gaseous ZrBr4, name: zirconium tetrabromide
functional: PBE0-D3(BJ)//ωB97X-D3(BJ)
remark: not checked against measurements
adiabatic ionization energy: 10.21 eV
vertical electron affinity: 1.35 eV
adiabatic electron affinity: 1.78 eV
anion vertical detachment energy: 2.19 eV